RbEuIrH6 (F-43m) by hybrid DFT (HSE06) => computed smallest direct gap 2.73 eV, computed fundamental gap including spin–orbit effects 2.45 eV
Sc11Nb3O24 (P1) by hybrid DFT (HSE06) => computed smallest direct gap 4.54 eV, computed fundamental gap including spin–orbit effects 4.52 eV
SrPbTeO6 (P-31c) by hybrid DFT (HSE06) => computed smallest direct gap 3.39 eV, computed fundamental gap including spin–orbit effects 3.35 eV, computed min. direct gap (incl. SOC) 3.40 eV
Co3B7O13I (R3c) by hybrid DFT (HSE06) => computed smallest direct gap 4.48 eV, computed fundamental gap including spin–orbit effects 4.34 eV
K2BaSbF (P4/mmm) by hybrid DFT (HSE06) => computed smallest direct gap 1.15 eV, computed fundamental gap including spin–orbit effects 0.93 eV, computed min. direct gap (incl. SOC) 0.93 eV
Sr4SnI4 (C2/m) by hybrid DFT (HSE06) => computed smallest direct gap 0.80 eV, computed fundamental gap including spin–orbit effects 0.69 eV, computed min. direct gap (incl. SOC) 0.79 eV
Na2SrMg(PO4)2 (C2/c) by hybrid DFT (HSE06) => computed smallest direct gap 7.12 eV, computed fundamental gap including spin–orbit effects 7.12 eV
Sr3MnSnO7 (I4mm) by r2SCAN+U => computed smallest direct gap 0.72 eV, computed fundamental gap including spin–orbit effects 0.72 eV
PtC10N2H8Br2Cl2 (P-1) by hybrid DFT (HSE06) => computed smallest direct gap 3.30 eV, computed fundamental gap including spin–orbit effects 2.99 eV, computed min. direct gap (incl. SOC) 3.01 eV
Na3Nd2HoSe6 (C2/m) by hybrid DFT (HSE06) (remark: 4f levels left out) => computed smallest direct gap 2.96 eV
CsInNbCl6 (C2/c) by r2SCAN+rVV10 => computed smallest direct gap 0.51 eV
Au3Sb2F18 (P21/c) by hybrid DFT (HSE06) => computed smallest direct gap 2.69 eV, computed fundamental gap including spin–orbit effects 2.52 eV
Ba3CuTi2O8 (C2/m) by hybrid DFT (HSE06) => computed smallest direct gap 3.94 eV
MnSbTe2I (C2/m) by hybrid DFT (HSE06) => computed smallest direct gap 1.75 eV, computed fundamental gap including spin–orbit effects 1.45 eV
orthorhombic Ba2SiO4 by GW (G₀W₀@r2SCAN) => computed smallest direct gap 7.48 eV, quasi-particle pole strength at the valence band top 0.78, quasiparticle renormalization factor Z at the CBM 0.85, computed fundamental gap including spin–orbit effects 7.48 eV, computed min. direct gap (incl. SOC) 7.48 eV
RbLiCdTe2 (I-4m2) by hybrid DFT (HSE06) => computed smallest direct gap 2.28 eV, computed fundamental gap including spin–orbit effects 2.05 eV, computed min. direct gap (incl. SOC) 2.05 eV
Ca4SnS5 (I4/mmm) by hybrid DFT (HSE06) => computed smallest direct gap 0.76 eV, computed fundamental gap including spin–orbit effects 0.71 eV, computed min. direct gap (incl. SOC) 0.71 eV
Ta2Ir2SnGe (Pm) by hybrid DFT (HSE06) => computed smallest direct gap 1.77 eV, computed fundamental gap including spin–orbit effects 1.52 eV, computed min. direct gap (incl. SOC) 1.68 eV
Cs2PrNpO6 (Fm-3m) by hybrid DFT (HSE06) (remark: 4f levels left out) => computed smallest direct gap 3.03 eV, computed fundamental gap including spin–orbit effects 2.55 eV, computed min. direct gap (incl. SOC) 2.57 eV
ErScO2Se (P21/m) by hybrid DFT (HSE06) (remark: 4f levels left out) => computed smallest direct gap 3.78 eV
NaLaSe4 (P4/nbm) by hybrid DFT (HSE06) => computed smallest direct gap 2.18 eV, computed fundamental gap including spin–orbit effects 1.45 eV
Na5CaTaP4 (Cc) by hybrid DFT (HSE06) => computed smallest direct gap 2.30 eV, computed fundamental gap including spin–orbit effects 2.08 eV, computed min. direct gap (incl. SOC) 2.30 eV
CaMnSnBr6 (P-31c) by hybrid DFT (HSE06) => computed smallest direct gap 3.55 eV, computed fundamental gap including spin–orbit effects 3.33 eV
Sc2In4O9 (P-3c1) by hybrid DFT (HSE06) => computed smallest direct gap 4.14 eV, computed fundamental gap including spin–orbit effects 4.01 eV